Task: estimate the r²SCAN result for (100) cleavage through a layer of substitutional Ge on Cu sites in cubic copper (Cu) (Fm-3m) (Ge coverage 3.92 atoms nm⁻² or 1 per 4 primitive 1×1 cells of the plane, no net cell charge, cut through a 1.79 Å interlayer gap, Ge embedded in the bulk before separation) (remark: estimated from the stress that remains).
Answer: expansion perpendicular to the sheet 0.11 Å